Simulation summary

Sc<sub>3</sub>Ni<sub>2</sub>Ag (space group P4/mmm, No. 123) was studied in r2SCAN, where its first-neighbor distance r(Sc–Ni) equals 2.72 angstrom and its first-neighbor distance r(Sc–Ag) equals 2.97 angstrom.

Within r2SCAN, Sc<sub>3</sub>Ag<sub>4</sub>Ge<sub>2</sub> (space group P-62m, No. 189) is found to have a first-neighbor distance r(Ag–Ge) of 2.62 angstrom, a smallest silver–silver separation d<sub>min</sub> of 2.70 angstrom and a first-neighbor distance r(Sc–Ge) of 2.89 angstrom.

Within r2SCAN, Zr2InAl2 (space group P4/mbm) is found to have a smallest aluminum–aluminum separation d<sub>min</sub> of 2.48 angstrom, a first-neighbor distance r(In–Al) of 2.78 angstrom and a first-neighbor distance r(Zr–Al) of 2.84 angstrom.

Within r²SCAN+rVV10, Ba2Pd2Ga (space group R-3m) is found to have a first-neighbor distance r(Pd–Ga) of 2.61 angstrom and a first-neighbor distance r(Ba–Pd) of 3.23 angstrom.

Within r²SCAN+rVV10, MgS<sub>2</sub>O<sub>6</sub>·6H<sub>2</sub>O (space group P-1, No. 2) is found to have a first-neighbor distance r(H–O) of 0.97 angstrom, a first-neighbor distance r(S–O) of 1.46 angstrom and a first-neighbor distance r(Mg–O) of 2.05 angstrom.

Within r2SCAN, SrCo<sub>2</sub>GeN (space group Cmcm, No. 63) is found to have a first-neighbor distance r(Co–N) of 1.76 angstrom, a first-neighbor distance r(Co–Ge) of 2.46 angstrom and a first-neighbor distance r(Sr–N) of 2.66 angstrom.

Within r²SCAN+U, Ga-1212 (Sr₂PrCu₂GaO₇) is found to have a first-neighbor distance r(Ga–O) of 1.83 angstrom, a first-neighbor distance r(Cu–O) of 1.95 angstrom, a first-neighbor distance r(Pr–O) of 2.47 angstrom and a first-neighbor distance r(Sr–O) of 2.47 angstrom.

Within r2SCAN, La<sub>2</sub>Ir<sub>3</sub>GaSi<sub>4</sub> (space group P-4m2, No. 115) is found to have a first-neighbor distance r(Ir–Si) of 2.41 angstrom, a first-neighbor distance r(Ga–Si) of 2.54 angstrom and a first-neighbor distance r(La–Si) of 3.21 angstrom.

Y2Pd14B5 (space group I41/amd) was studied in r2SCAN, where its first-neighbor distance r(Pd–B) equals 2.18 angstrom and its first-neighbor distance r(Y–Pd) equals 2.76 angstrom.

Within r²SCAN+rVV10, Au<sub>2</sub>Sn<sub>2</sub>Sb (space group Cc, No. 9) is found to have a first-neighbor distance r(Au–Sn) of 2.69 angstrom and a first-neighbor distance r(Au–Sb) of 2.76 angstrom.

RbLiV<sub>2</sub>O<sub>6</sub> (space group C2/c, No. 15) was studied in r2SCAN, where its first-neighbor distance r(V–O) equals 1.64 angstrom, its first-neighbor distance r(Li–O) equals 1.93 angstrom and its first-neighbor distance r(Rb–O) equals 2.82 angstrom.

Within r²SCAN+rVV10, C<sub>18</sub>H<sub>15</sub>ISn (space group P-1, No. 2) is found to have a first-neighbor distance r(C–H) of 1.08 angstrom, a smallest carbon–carbon separation d<sub>min</sub> of 1.39 angstrom, a first-neighbor distance r(Sn–C) of 2.13 angstrom and a first-neighbor distance r(Sn–I) of 2.75 angstrom.

Within r2SCAN, Cu3Zn3Ga (space group Cmmm) is found to have a first-neighbor distance r(Cu–Ga) of 2.49 angstrom and a first-neighbor distance r(Cu–Zn) of 2.49 angstrom.

Within r2SCAN, Hf3Al5 (space group Pmmm) is found to have a first-neighbor distance r(Hf–Al) of 2.81 angstrom and a smallest aluminum–aluminum separation d<sub>min</sub> of 2.89 angstrom.

NiSnTeO<sub>6</sub> (space group P-31c, No. 163) was studied in r²SCAN+U, where its first-neighbor distance r(Te–O) equals 1.93 angstrom, its first-neighbor distance r(Sn–O) equals 2.06 angstrom and its first-neighbor distance r(Ni–O) equals 2.15 angstrom.

Within r²SCAN+U, Y<sub>2</sub>CrTiO<sub>6</sub> (space group P2<sub>1</sub>/c, No. 14) is found to have a first-neighbor distance r(Cr–O) of 1.98 angstrom, a first-neighbor distance r(Ti–O) of 2.00 angstrom and a first-neighbor distance r(Y–O) of 2.24 angstrom.